Calculated properties

Compound  Symmetry  Functional  Superconducting temperature by anisotropic Eliashberg theory in r2SCAN [K]
Sm2TcAl3  P63/mmc  anisotropic Eliashberg theory in r2SCAN  0.0
YThAs2  R-3m  anisotropic Eliashberg theory in r2SCAN  0.0
Sc3SbSe2  C2/c  anisotropic Eliashberg theory in r2SCAN  1.0
Sc8Se3S4  C2/m  anisotropic Eliashberg theory in r2SCAN  0.5